Calculations on Pt2MgGa in P4/mmm, tetragonal (on the lattice of Pt2AgGa) with GGA-PBEsol (remark: doubtful) yield an avg. Fermi velocity vF of 8.788 10⁵ m/s.

Calculations on Sn2SiC in P3m1, trigonal (+2% uniaxial strain along [0001], other dimensions held) with GGA-PBEsol (remark: doubtful) yield an avg. Fermi velocity vF of 4.180 10⁵ m/s.

With AM05, we obtain for La3Ge in Pm-3m (remark: doubtful) an avg. Fermi velocity vF of 3.495 10⁵ m/s.

Calculations on AuSn in I4/mmm, tetragonal with LAK (remark: doubtful) yield an avg. Fermi velocity vF of 11.75 10⁵ m/s.

Calculations on Ba2SrNa in F-43m (on the lattice of Ba2SrCa) with AM05+SOC (remark: doubtful) yield an avg. Fermi velocity vF of 2.399 10⁵ m/s.

Calculations on LuCoC2 in Amm2, orthorhombic (+1.5% shear strain between [001] and [010]) with HSE06 (remark: doubtful) yield an avg. Fermi velocity vF of 2.640 10⁵ m/s.

Calculations on MgScPtRh in F-43m, cubic with HSE06 yield an avg. Fermi velocity vF of 4.361 10⁵ m/s, a Voigt–Reuss–Hill shear modulus of 42.90 GPa, a Hill-averaged Young's modulus of 117.0 GPa, an elastic stiffness c11 of 166.9 GPa, an elastic stiffness c12 of 130.3 GPa and an elastic stiffness c44 of 74.97 GPa.

With GGA-PBEsol, we obtain for MgCuAl in I4mm, tetragonal (on the lattice of MgZnAl) (remark: doubtful) an avg. Fermi velocity vF of 9.662 10⁵ m/s.